DFT results

At the DFT-r2SCAN level, hexagonal CrPdS2 [P6_3/mmc, hexagonal] (remark: metallic, and in good metals electrons carry most of the heat) shows a B/G of 1.88, a P-wave velocity VP of 5.15 km/s, a transverse speed of sound of 2.87 km/s, a mean sound speed of 3.20 km/s, a Debye temperature TD of 375 K and a κL,min of 0.94 W/(m K). At the DFT-r2SCAN level, YAuAl [P-62m] shows an electronic density of states N(EF) with SO coupling of 0.50 per eV per atom. At the r2SCAN+U level, monoclinic ULiRbCl5 [C2/c, monoclinic] shows a conduction-band effective mass of 8.60 m_e. At the DFT-r2SCAN level, Ti5CoPd4 [Pmm2] (remark: metallic, and in good metals electrons carry most of the heat) shows a B/G of 3.03, a P-wave velocity VP of 5.34 km/s, a transverse speed of sound of 2.56 km/s, a mean sound speed of 2.88 km/s, a Debye temperature TD of 346 K and a κL,min of 0.95 W/(m K).